First-principles data

r2SCAN meta-GGA run on Ca1 F6 Ru1 in R-3, rhombohedral finished: elongation of the equilibrium shape = 1.14, flatness of the equilibrium shape = 1, share of the equilibrium shape on its main form of face = 100 %, mean surface energy of the equilibrium shape = 0.29 J/m², formation energy of a 5 nm particle = -2.801 eV per atom, sphericity of the equilibrium shape = 0.80
r2SCAN meta-GGA run on Cu1 Gd1 O1 Se1 in P4/nmm, tetragonal finished: elongation of the equilibrium shape = 1, flatness of the equilibrium shape = 1.34, mean surface energy of the equilibrium shape = 0.67 J/m², formation energy of a 5 nm particle = -2.048 eV per atom, sphericity of the equilibrium shape = 0.84
r2SCAN meta-GGA run on As2 Cu2 Gd1 Li1 in P-3m1, trigonal finished: elongation of the equilibrium shape = 1, flatness of the equilibrium shape = 1.7, share of the equilibrium shape on its main form of face = 44 %, mean surface energy of the equilibrium shape = 0.73 J/m², formation energy of a 5 nm particle = -0.705 eV per atom, sphericity of the equilibrium shape = 0.84
r2SCAN meta-GGA run on SmF3 (samarium fluoride) in Pnma, orthorhombic finished: elongation of the equilibrium shape = 1.01, flatness of the equilibrium shape = 1.06, mean surface energy of the equilibrium shape = 0.72 J/m², formation energy of a 5 nm particle = -4.412 eV per atom
r2SCAN meta-GGA run on RaSrO2 in P63/mmc finished: elongation of the equilibrium shape = 1.12, flatness of the equilibrium shape = 1, share of the equilibrium shape on its main form of face = 51 %, mean surface energy of the equilibrium shape = 0.77 J/m², formation energy of a 5 nm particle = -2.602 eV per atom, sphericity of the equilibrium shape = 0.96